{"formula": "amorphous indium zinc oxide with an atomic In:Zn ratio of 5:1", "case": "18 O atoms (those within 4 Å of the defect) at an O vacancy holding two H (charge 0; as two H on metals; the missing O was bonded to 3 In; nearest metals In at 2.0 Å, In at 2.1 Å, In at 2.2 Å, In at 3.3 Å and Zn at 3.3 Å)", "xc": "r2SCAN", "remark": "not checked against measurements; a learned potential made the glass", "average defect-induced change in the initial-state O 1s binding energy of the same atoms [eV]": 0.02}
{"formula": "aqueous-phase reaction between H3PO4 and HfF3(NH2) forming NH3 and P(O)(OH)2(OHfF3)", "case": "pure water as a continuum only, non-dissociated solutes at 1 mol/L", "xc": "LC-ωPBE-D3(BJ)/SMD//B3LYP-D4", "remark": "checked against only a few measurements", "reaction free energy at 25 °C [kJ mol⁻¹]": -84.5}
{"formula": "ZnO in the flat-layer P6_3/mmc-type hexagonal structure (planarity imposed), with Li on 8.33% and Y on 8.33% of cation sites", "case": "fully relaxed Zn40Li4Y4O48 supercell, one special quasi-random structure", "xc": "LDA", "remark": "not checked against measurements", "a lattice parameter [angstrom]": 3.406, "unit-cell parameter c [angstrom]": 4.472}
{"formula": "(01-12) surface of GaF3 with one extra GaF3 unit", "case": "ligand transfer F* + SiCl4 → Cl* + SiFCl3, which hands Cl to the added Ga atom (originally bonded to 6 F), A = 2.01 nm² per surface cell", "xc": "ωB97M-V//r²SCAN+rVV10", "remark": "not checked against measurements; the product has a lower form", "energy of reaction between the separated reactants and the separated products [eV]": -0.54}
{"formula": "the first intermediate in the aqueous cleavage of the Ge-O bond of Ge(OH)3-OSiH3 (a cluster model of SiGe's oxide) by water", "case": "2 further explicit waters, in pure water, associative path; at this point: adduct", "xc": "ωB97M-V/SMD//B3LYP-D4", "Wiberg bond order (WBO) of the germanium–oxygen bond to the leaving group": 0.62, "IAO charge on the central Ge atom [e]": 1.74, "q_IAO(leaving O) [e]": -1.01}
{"formula": "cleavage of the Si-H bond of Si(GeH3)3-H (a cluster model of SiGe) by F⁻ with NH4⁺ in aqueous solution", "case": "microsolvated by 3 additional H2O, c(preassociated etchant) = 1 mol/L, associative path", "xc": "ωB97M-V/SMD//B3LYP-D4", "remark": "this method missed its lab check", "relative Gibbs energy of the pre-reactive complex (25 °C, separated reactants as zero) [kJ mol⁻¹]": 25.7, "Gibbs free energy change at 25 °C from the separated reactants to transition state 1 (Si-F bond-forming step) [kJ mol⁻¹]": 73.4, "free energy of the adduct intermediate relative to the isolated reactants at 25 °C [kJ mol⁻¹]": 55.0, "ΔG‡ of TS2 (Si–H scission with H transfer, 25 °C) measured from the separated reactants [kJ mol⁻¹]": 105.3, "relative Gibbs energy of the post-reaction complex (25 °C, separated reactants as zero) [kJ mol⁻¹]": -1.7}
{"formula": "monoclinic HfO2", "case": "zirconium substituting for hafnium paired with a vacancy on the oxygen sublattice, charge +1, spin 1/2, on the O site with 3 Hf at a mean 2.08 Å, about C1 symmetry, nucleus: Zr with 6 O at 2.03 to 2.24 Å, part of the defect and with the most spin", "xc": "HSE06", "remark": "the isotropic part is numerically unsure by about 3 MHz; the isotropic part lacks core polarization", "isotropic component of the ⁹¹Zr hyperfine tensor [MHz]": -86.8}
{"formula": "F-atom loss on electron ionization of gaseous WFCl4 (products: WCl4⁺ + F + 2 e⁻)", "xc": "CCSD(T)//ωB97X-D3(BJ)", "remark": "not checked against measurements", "thermochemical threshold at 0 K [eV]": 12.42}